DFT results

We ran r2SCAN on In$_{2}$Ta$_{4}$O$_{11}$ (space group #167) and found that its total magnetic moment per atom is 0.00 μ_B/atom.
When TlAgSb$_{2}$Te$_{4}$ (space group #12) is calculated with r2SCAN, the total magnetic moment per atom is 0.00 μ_B/atom.
When BaLa$_{2}$ZnO$_{5}$ (space group #140) is calculated with PBEsol, the total magnetic moment per atom is 0.00 μ_B/atom.
We ran r2SCAN on Na2ThF6 (space group Immm, no. 71) and found that its total magnetic moment per atom is 0.00 μ_B/atom.
We ran HSE06 on CuAsTe$_{2}$ (space group #156) and found that its total magnetic moment per atom is 0.00 μ_B/atom.
When Li2NiSi (space group F-43m) is calculated with r2SCAN, the total magnetic moment per atom is 0.00 μ_B/atom.
We ran optB86b-vdW on LuTiO3I (space group C2/m) and found that its total magnetic moment per atom is 0.00 μ_B/atom.
We ran r2SCAN on CoNiCuGa$_{3}$ (space group #10) and found that its total magnetic moment per atom is 0.00 μ_B/atom.
When Zr2InC MAX phase (space group P63/mmc) is calculated with r2SCAN+rVV10, the total magnetic moment per atom is 0.00 μ_B/atom.
When LiAs$_{3}$O$_{4}$Cl$_{2}$ (space group #7) is calculated with r2SCAN+rVV10, the total magnetic moment per atom is 0.00 μ_B/atom.
When Cs$_{3}$GaS$_{3}$ (space group #12) is calculated with r2SCAN, the total magnetic moment per atom is 0.00 μ_B/atom.
When RhBe (space group #221) is calculated with PBE, the total magnetic moment per atom is 0.00 μ_B/atom.
We ran r2SCAN on LuCoSi (space group #62) and found that its total magnetic moment per atom is 0.00 μ_B/atom.
We ran r2SCAN on Hf$_{2}$Zr$_{3}$Ir$_{3}$S (space group #193) and found that its total magnetic moment per atom is 0.00 μ_B/atom.
We ran HSE06 on LiCuIn$_{2}$S$_{4}$ (space group #82) and found that its total magnetic moment per atom is 0.00 μ_B/atom.
We ran r2SCAN+rVV10 on Na$_{2}$CaTl (space group #99) and found that its total magnetic moment per atom is 0.00 μ_B/atom.
When RbVTeO6 (space group P21) is calculated with r2SCAN, the total magnetic moment per atom is 0.00 μ_B/atom.
We ran r2SCAN+rVV10 on pyrite-type magnesium ditelluride (space group #205) and found that its total magnetic moment per atom is 0.00 μ_B/atom.
When CsBH$_{4}$ (cesium tetrahydridoborate) (space group #137) is calculated with r2SCAN+rVV10, the total magnetic moment per atom is 0.00 μ_B/atom.
When HfTiNBr$_{2}$ (space group #156) is calculated with r2SCAN, the total magnetic moment per atom is 0.00 μ_B/atom.
When HgSc2S4 (space group Fd-3m, no. 227) is calculated with r2SCAN, the total magnetic moment per atom is 0.00 μ_B/atom.
When Ba$_{2}$ZnF$_{6}$ (space group #139) is calculated with r2SCAN, the total magnetic moment per atom is 0.00 μ_B/atom.
We ran r2SCAN on RbTi$_{2}$N$_{3}$ (space group #164) and found that its total magnetic moment per atom is 0.00 μ_B/atom.
When orthorhombic Y2TiO5 (space group Pnma) is calculated with HSE06, the total magnetic moment per atom is 0.00 μ_B/atom.
When SrTi$_{2}$SnO$_{6}$ (space group #160) is calculated with r2SCAN, the total magnetic moment per atom is 0.00 μ_B/atom.
When Cs2NiF6 (space group Fm-3m) is calculated with r2SCAN+rVV10, the total magnetic moment per atom is 0.00 μ_B/atom.
We ran r2SCAN on LuAgS2 (space group R3m) and found that its total magnetic moment per atom is 0.00 μ_B/atom.
We ran r2SCAN on Rb$_{2}$AuCl (space group #123) and found that its total magnetic moment per atom is 0.00 μ_B/atom.
When KAgCO$_{3}$ (silver potassium carbonate) (space group #174) is calculated with HSE06+D3, the total magnetic moment per atom is 0.00 μ_B/atom.
When SrAl$_{2}$O(BO$_{3}$)$_{2}$ (space group #155) is calculated with r2SCAN, the total magnetic moment per atom is 0.00 μ_B/atom.
When Ni$_{2}$AlSi$_{3}$ (space group #115) is calculated with r2SCAN, the total magnetic moment per atom is 0.00 μ_B/atom.
When Au$_{4}$TlPbSb$_{2}$ (space group #6) is calculated with r2SCAN, the total magnetic moment per atom is 0.00 μ_B/atom.